Computed values

formula, symmetry, theory, result
Cs2SrCeO4, P2/m, DFT (r2SCAN), electron effective mass for density of states calculations 18 m_0; effective density of states for electrons at T = 300 K 1.9e+21 cm^-3; energy difference between the first and second conduction bands 0.03 eV; effective mass of holes 1.9 m_0; valence band DOS mass 4.7 m_0; effective density of states for holes at T = 300 K 2.6e+20 cm^-3
GaLa3O6, Cmc2_1, DFT (r2SCAN), electron effective mass for density of states calculations 0.68 m_0; effective density of states for electrons at T = 300 K 1.4e+19 cm^-3; energy difference between the first and second conduction bands 0.55 eV; effective mass of holes 4.7 m_0; valence band DOS mass 8.0 m_0; effective density of states for holes at T = 300 K 5.7e+20 cm^-3
FeLi4SbPo2O12, P1, DFT (r2SCAN), electron effective mass for density of states calculations 0.72 m_0; effective density of states for electrons at T = 300 K 1.5e+19 cm^-3; energy distance to the next-lowest conduction band with the same spin orientation 0.50 eV; effective mass of holes 7.3 m_0; valence band DOS mass 10 m_0; effective density of states for holes at T = 300 K 8.1e+20 cm^-3
Rb2RuCl6, Fm-3m, r2SCAN+rVV10, electron effective mass for density of states calculations 3.3 m_0; effective density of states for electrons at T = 300 K 1.5e+20 cm^-3; energy distance to the next-lowest conduction band with the same spin orientation 0.00 eV; energy distance to the bottom of the conduction band of opposite spin 1.21 eV; effective mass of holes 5.8 m_0; valence band DOS mass 8.7 m_0